DFT results

In4Se3S (#160) (at p = 1 GPa) was studied in r2SCAN+D3(BJ), where its lattice parameter a equals 3.958 Å, its length of lattice vector c equals 49.12 Å, its mass density equals 5.444 g cm⁻³, its average nearest-neighbor distance equals 2.602 Å, its distance from sulfur to the closest atom in its first coordination shell equals 2.539 Å and its longest S bond length in the first coordination shell equals 2.539 Å. Cl3F (#36) (at p = 4 GPa) was studied in r2SCAN+D3(BJ), where its minimum optical phonon frequency ω_min at the Γ point (imaginary modes negative) equals -31.21 cm-1.